According to r2SCAN molecular dynamics, a struck Mg lattice atom in magnesia (Fm3̄m) (with 6 O neighbours, 184 atoms per supercell, T = 0 K) (remark: this method missed its lab check in oxides; the damage is inferred, as a replacement chain ran right across the periodic cell) has an E_d,min for any persistent damage (lowest of 10 recoil directions) of 34.2 eV and a lowest TDE for a Frenkel defect, not necessarily of the recoiling atom, of 10 directions sampled of 34.2 eV.